Calculated properties

Crystal	Space group	Theory	Distance to the next valence band [eV]
Ba3B2Se6	C2/m	r2SCAN+rVV10	0.11